Fe7Ni in Im-3m was studied in HSEsol, where its lowest optical phonon at the zone centre (negative if imaginary) equals 146.8 cm⁻¹.
GeBi4Te7 in P-3m1 was studied in optB88-vdW, where its lowest optical phonon at the zone centre (negative if imaginary) equals -28.59 cm⁻¹.